Simulation summary

1. BeCs₂S₂ (space group P2₁/c): r2SCAN with spin–orbit coupling spin-splitting energy ΔE (VB) 0.00 meV, coefficient α of the SOC-induced valence-band spin splitting 0.00 eV Å, conduction-band spin splitting Δc 0.00 meV, CB spin-splitting coefficient α 0.00 eV Å
2. Sn₂Ga₂In (space group I4/mmm): r2SCAN EFG Vzz (In) -2.59 ×10²¹ V/m², indium electric field gradient (EFG) asymmetry parameter 0.00, size of the In NMR quadrupolar coupling CQ 48.3 MHz, highest pure quadrupole resonance frequency of indium 8.05 MHz, EFG Vzz (Ga) -7.33 ×10²¹ V/m², gallium electric field gradient (EFG) asymmetry parameter 0.00
3. Au₂Na₂Si (space group C2/c): r2SCAN unscreened Drude plasma frequency ħω_p 4.34 eV, smallest eigenvalue of the unscreened plasma frequency tensor 2.89 eV, position of the lowest plasmon resonance 8.54 eV, quasi-static Q_LSPR (−ε1/ε2) at 633 nm 0.45, absorptance averaged over the solar spectrum in the opaque limit 43 %, daylight transmission at 10 nm thickness 38 %
4. CuYPbSe₃ (space group Cmcm): r2SCAN splitting of the top two valence bands 0.01 eV
5. CdDy₂Ge₂ (space group P4/mbm): r2SCAN EFG Vzz (Cd) -3.76 ×10²¹ V/m², cadmium electric field gradient (EFG) asymmetry parameter 0.00, EFG Vzz (Ge) -11.4 ×10²¹ V/m², germanium electric field gradient (EFG) asymmetry parameter 0.38, size of the Ge NMR quadrupolar coupling CQ 54.2 MHz, highest pure quadrupole resonance frequency of germanium 8.93 MHz
6. MnAc₆Si₂S₁₄ (space group P3): r2SCAN+rVV10 effective mass of conduction electrons within the a–b plane 1.6 m_0, electron mass parallel to the c-axis 0.53 m_0
7. TiThO₄ (space group I4₁/amd): r2SCAN mh* (ab plane) 1.0 m_0, hole effective mass along [001] 1.9 m_0
8. Fe3O2(BO3) (space group P2/m): r2SCAN+U C11 286 GPa, C12 119 GPa, C13 135 GPa, C22 234 GPa, C23 114 GPa, C33 351 GPa
9. CsInF4·2H2O (space group C2/c): r2SCAN cell volume per atom 13.4 Å³ per atom
10. Rh2ZrGa (space group I4/mmm): r2SCAN Bader volume averaged over Rh sites 18.3 Å³, Bader volume averaged over Zr sites 12.2 Å³, Bader volume averaged over Ga sites 13.3 Å³
11. Co₃YP₂ (space group C2/m): r2SCAN intraband plasma frequency 1.99 eV, rms electron group velocity at EF 2.38 ×10⁵ m/s, ρ·λ 31.2 ×10⁻¹⁶ Ω m², ħω_p,min 1.06 eV, Drude plasma energy (maximum over directions) 2.37 eV, product of bulk resistivity and mean free path (ρ0λ) along the optimal axis 22.2 ×10⁻¹⁶ Ω m²
12. Sr3V2O8 (space group R-3m): r2SCAN mass density 4.48 g/cm^3